## CrVO4-type indium(III) phosphate in Cmcm
DFT-PBEsol results
net moment: 0.0 μB per atom

## In4SnGe3O14 in R-3m
DFT-r2SCAN results
net moment: 0.0 μB per atom

## ZnBeTe2 in I-42d
DFT-HSE06 results
net moment: 0.0 μB per atom

## NaAs4O6Cl in R3m
vdW-DF3-opt2 results
net moment: 0.0 μB per atom